Calculated properties

| Compound | Symmetry | System | Functional | Remark | Result | measured |
|---|---|---|---|---|---|---|
| Cd3Zn2S3Se2 | R3m | (11-20) face, 6.1-Å-thick slab | AM05 | - | conduction band minimum below the vacuum level 3.7 eV | - |
| HgIn2Te4 | C2 | - | SCAN | - | calculated E_gap 0.7 eV | HgIn2Te4 (phase not stated): band gap 0.86 eV (298 K) |
| Nb2AlC MAX phase | P6_3/mmc | neutral Nb vacancy, 32-atom simulation cell | DFT-PBE | - | average outward displacement of the defect's nearest neighbors -0.004 angstrom; maximum host-atom displacement Δr_max 0.079 angstrom | - |
| MnFePBr | Pmm2 | freestanding sheet, 1 layer thick | rVV10 | - | net magnetic moment μ 1.0 μB/atom | - |
| ordered GaSe0.25S0.75 | P3m1 | Zn replacing Ga (site 4 of 4), Zn doping level: 25% | PBE+D3(BJ) | - | calculated widest gap in the density of states around E_F 0.861 eV; calculated gap between the highest occupied and lowest unoccupied levels 0.000 eV | - |
| FeCoB2 | Pmc2_1 | (010) face, 3.9-Å-thick slab | DFT-PBEsol | - | surface formation energy 3.3 J/m^2 | - |
| Sc3InGa2N6 | Cm | neutral Sc vacancy (site 2 of 3), 24-atom simulation cell | PBE+D2 | doubtful: the moment doesn't fit the electron count, so bands are partly filled on this k-mesh | net spin magnetization integrated over the cell 1.654 Bohr magnetons; largest on-site spin moment 0.345 Bohr magnetons | - |
| ferrite (Fe) | - | (001) face, 5.7-Å-thick slab | MEAM (force field) | - | surface formation energy 2.5 J/m^2 | Fe (δ, Im-3m): mean surface energy 2.08 J/m² (solid at melting point) |
| PtNi3 | C2/m | (110) face, 8.8-Å-thick slab | DFT (LDA) | - | average DOS within approximately ±0.2 eV of the Fermi level 1.716 states/eV per atom; spin polarization P close to the Fermi level -71.61 %; largest on-site spin moment 0.795 Bohr magnetons | - |
| ZrGe | P63/mmc | (10-10) surface, 6.6 Å film | MACE-MPA-0 (machine-learned potential) | - | surface formation energy 1.1 J/m^2 | - |
| PtSTe | P6_3mc | freestanding sheet, 1 layer thick | PBE+D3(BJ) | - | energy of cleavage 1.1 J/m^2 | - |
| W2MoGe2Si4 | Imm2 | neutral W vacancy, 27-atom cell, from the pure elements | TPSS | doubtful: it includes the strain energy of another functional's geometry | formation enthalpy 3.0 eV | - |
| Sc2AlGaO6 | R3 | - | DFT-PBE | - | alloy formation enthalpy from the R3c parent compounds ScAlO3 and ScGaO3 4.611 meV per atom | - |
| CdO | P4_2/mnm | (100) face, 9.2-Å-thick slab | SevenNet-l3i5 (machine-learned potential) | - | surface formation energy 0.5 J/m^2 | CdO (Fm-3m): mean surface energy 0.5 J/m² (rough surface enthalpy from heat of dissolution of powder, heat of solution calorimetry) |
| CdTe | - | (110) surface slab, thickness ≈ 14 Å, Se substituted for the outermost Te | DFT-PBEsol | - | avg. NN distance r_NN 2.699 angstrom; distance between the outermost atomic planes 11.39 angstrom; shortest interatomic distance between a substituted site and the remainder of the film 2.614 angstrom | - |
| HfRh3 | Pm-3m | (111) surface, 6.8 Å film | DFT-PBE | - | average DOS within approximately ±0.2 eV of the Fermi level 1.165 states/eV per atom | - |